Simulation summary

Formula & Space group & System & Theory & Result \\
\hline
Al3 B5 N8 & Pmm2 & P = 2 GPa & HSE06@PBE & calculated band-gap energy 4.03 eV \\
Ga1 N2 Sc1 & C2/m & biaxially strained by +1% in the (001) plane & PET-MAD-S 1.6 (machine-learned potential) & total energy per atom referenced to zero strain 2.652 meV atom⁻¹; average in-plane stress (tensile positive) 3.951 GPa \\